Formula; Space group; Case; Functional; Remark; Result; experimental value
VIrSe₄; Cm; -; r²SCAN+rVV10; -; DOS at EF with SOC 0.09 per eV per atom; -
BiN₂F₃; P2₁/m; (012) surface plane, Bi-terminated, with NF beneath; r²SCAN+rVV10; -; surface relaxation Δz of the outer Bi atoms (relative to the slab center, outward positive) -0.09 angstrom; -
ordered BeSe₀.₅S₀.₅; I4̄2d; N_S; HSE06; further charges may be stable; "(0/-1) defect level above the top of the valence band 0.14 eV; (0/-1) defect level below the bottom of the conduction band 3.56 eV"; -
GaPoBr; P21/c; Si on Ga's site; HSE06; -; "(+1/0) defect level above the top of the valence band 1.62 eV; (+1/0) defect level below the bottom of the conduction band 0.57 eV; (0/-1) defect level above the top of the valence band 1.81 eV; (0/-1) defect level below the bottom of the conduction band 0.38 eV"; -
GaAgSiS₄; I4̄; Sn_Ga; r²SCAN with HSE06 band edges; -; emission FWHM at 300 K for hole capture in charge state 0 0.44 eV; -
AuPd₂Zr₂; Cmcm; (100) surface plane, Pd-terminated, with Zr beneath; r2SCAN; -; surface relaxation Δz of the outer Pd atoms (relative to the slab center, outward positive) 0.05 angstrom; -
tetragonal tin monophosphide; -; neutral Va_P, P-rich; r2SCAN; -; formation energy of the unrelaxed defect 1.34 eV; -
Al4CO4; Cmc21; (010) surface, ending in O (out of CO) over C (out of CO) and 2 Al; r2SCAN; -; surface relaxation Δz of the outer O atoms (relative to the slab center, outward positive) -0.38 angstrom; -
Rb2AgAsS4; P-1; (10-1) surface, ending in Ag over Rb2S2, from the bulk band edges; HSE06; -; electron affinity χ 2.59 eV; -
ruthenium monoboride (RuB); P6̄m2; (101̄1) surface plane, B-terminated, with Ru beneath and, on the other side, Ru-terminated, with B beneath; r2SCAN; -; "average surface energy of the two slab faces 3.05 J/m²; directionally averaged mean tensile surface stress f 2.5 N/m"; -
Pd2Si; P-62m; (11-21) surface, ending in 2 Si over 2 Pd; r2SCAN; -; WF 5.03 eV; Pd2Si (P-62m): work function = 5.1 eV
Ta₂Mg₃O₈; Cmce; Mg_Ta–Ta_Mg double antisite, charge: 0; r2SCAN; -; E_f (close antisite pair) 3.54 eV; -
Cd3Te2Se; Cc; Se on Cd's site, site 4a at 0.0 0.24 0.52; r²SCAN+rVV10 with HSE06 band edges; further charges may be stable; "(+2/+1) defect level above the top of the valence band 0.03 eV; (+2/+1) defect level below the bottom of the conduction band 1.44 eV; (+1/0) defect level above the top of the valence band 0.26 eV; (+1/0) defect level below the bottom of the conduction band 1.21 eV; (0/-2) defect level above the top of the valence band 1.25 eV; (0/-2) defect level below the bottom of the conduction band 0.21 eV"; -
zinc-blende gallium(III) arsenide; -; Sb_Ga, in the growth that favours it most; r²SCAN with HSE06 band edges; -; E_form (EF at midgap) 1.61 eV; -
Ir₅FeMg₂B₂; P4/mbm; (310) surface plane, terminated by Fe (out of Fe₂Ir₂B₂), with Mg beneath; r2SCAN; -; WF 4.56 eV; -
Co(C₄H₆N₈)(N₃)₂; P1̄; (011̄) surface plane, HN₃-terminated, with CHN₃ beneath; r²SCAN+rVV10; -; calculated Eg,surf 1.01 eV; -
aluminium oxide (Al₂O₃); -; chromium hopping between interstitial positions, corundum, q = +3, unpaired electrons: 3; RPA+ on r²SCAN's orbitals; "1 of the search's elastic bands or relaxations gave no result, which could hide a lower path; this method missed its lab check"; ΔEm ([0 0 1] direction) 3.43 eV; -
SnAg₂Se₃; Imm2; -; r²SCAN+rVV10; -; "distance between the nearest tin and selenium atoms 2.51 angstrom; distance between the nearest silver and selenium atoms 2.61 angstrom"; -
rhombohedral tungsten disulphide; -; S_W; r²SCAN+rVV10 with HSE06 band edges; -; "number of unpaired electrons (q = 0) 0.00; number of unpaired electrons (q = -1) 1; number of unpaired electrons (q = -2) 0.00"; -
ZnBa₃ON₂; P4/mmm; (110) surface plane, ZnBa3ON2-terminated, with ZnBa3ON2 beneath, from the bulk band edges; HSE06; -; ionisation energy 3.06 eV; -
P₂Te₂O₉; Cc; Hᵢ; HSE06; -; "(+1/-1) defect level above the top of the valence band 3.72 eV; (+1/-1) defect level below the bottom of the conduction band 1.35 eV"; -
SrCa3Sn2; Pmc21; (001) surface, ending in Sr over Ca, from the bulk band edges; HSE06; -; ionisation energy 2.21 eV; -
two-layer pseudowollastonite (CaSiO3); C2/c; (11-1) surface, ending in Ca over O, SiO, O and Ca, from the bulk band edges; HSE06; -; electron affinity χ 1.35 eV; -
PdAg₂O₂; Immm; (001) surface plane, AgO-terminated, with Pd beneath; r2SCAN; -; calculated Eg,surf 0.26 eV; -
ordered Mg₀.₅Zn₀.₅O; R3̄m; Va_Mg; r²SCAN with HSE06 band edges; -; emission FWHM at 300 K for electron capture in charge state -1 0.60 eV; -
ZrSr₆O₈; Fm3̄m; Pm_Sr; r²SCAN with HSE06 band edges; further charges may be stable; "unpaired electron count excluding 4f shells at charge +1 0.00; unpaired electron count excluding 4f shells at charge 0 1"; -
Rb2SeI2Cl4; I4/m; S on Cl's site, in equilibrium with the phases into which the crystal would decompose; r²SCAN+rVV10 with HSE06 band edges; -; "formation energy at the VBM for charge state +1 0.42 eV; formation energy at the VBM for charge state 0 0.82 eV; formation energy at the VBM for charge state -1 2.02 eV"; -
CmI₃; R3̄; -; r²SCAN+rVV10; -; "exfoliation energy per unit area 11.1 meV Å⁻²; exfoliation energy per atom 70 meV per atom; monolayer ionization energy 6.86 eV"; -
ordered W₀.₅Mo₀.₅Se₂; P6̄m2; Re_Mo, in the growth that favours it most; r²SCAN+rVV10 with HSE06 band edges; -; E_form (EF at midgap) 0.74 eV; -
IrRhBa₂; R3m; -; r²SCAN+rVV10; -; "exfoliation energy per unit area 30.2 meV Å⁻²; exfoliation energy per atom 126 meV per atom; Fermi-level DOS of the isolated layer 0.91 per eV per atom; monolayer work function 2.47 eV; net magnetic moment of the monolayer 0.92 μB per formula unit"; -
CuAu-type In₀.₅Ga₀.₅As; -; Sn_In–Hᵢ center, an ordered alloy; HSE06; shallow levels aren't counted; "highest stable charge state 2 e; most negative thermodynamically stable charge state 0 e"; -
ordered TiGe₀.₅Si₀.₅; P2₁/m; (012) surface plane, TiGeSi-terminated, with Ti beneath; r2SCAN; -; "surface relaxation Δz of the outer Ti atoms (relative to the slab center, outward positive) -0.21 angstrom; surface relaxation Δz of the outer Ge atoms (relative to the slab center, outward positive) 0.16 angstrom; surface relaxation Δz of the outer Si atoms (relative to the slab center, outward positive) 0.08 angstrom"; -